DFT results

Q: What does rev-vdW-DF2//r2SCAN+rVV10 give for the reaction PH3 → PH2* + H* (with the H going to the surface's O, opening one of the surface's Si-O bonds) on dried a-SiO2 with strained, exposed Si sites and 1.4 free OH/nm² (surface cell area 1.45 nm²) (remark: r2SCAN+rVV10 missed its lab check on barriers; one patch of a glass that a learned potential made; the slab has a lower form)?
A: The ΔE‡ (from the adsorbed state) is 0.93 eV and the ΔE‡ relative to the separated reactants is 0.32 eV.